Computed values

amorphous InGaZnO4 with a low mass density of 5.53 g cm⁻³, Ga atom (bonded to 4 O; 3.36 Å from the defect) at interstitial H (charge -1; as a hydroxyl; nearest metals Zn at 2.3 Å, Zn at 2.4 Å, Ga at 3.0 Å, In at 3.0 Å and Zn at 3.0 Å)
functional: r2SCAN
remark: not checked against measurements; a learned potential made the glass; metals trap two of the electrons, and in HSE06 such forms are almost never as stable as charge +1; includes a lasting rearrangement of the glass; without the cell's charged background, about 0.2 eV higher per unit of positive charge; with the core hole its sign may differ
ΔEB(Ga 1s, initial state) with respect to the pristine-film Ga average: 0.13 eV
change in the atom's initial-state Ga 1s binding energy on introducing the defect: -0.21 eV